Simulation summary

IrNbSi (Pnma, No. 62)
functional: DFT-PBEsol
E$_{form}$: -0.91 eV per atom

As$_{2}$Mg$_{2}$PSbSn$_{2}$ (P1, No. 1), (2+2) SL
functional: HSEsol
calculated electronic band gap: 1.11 eV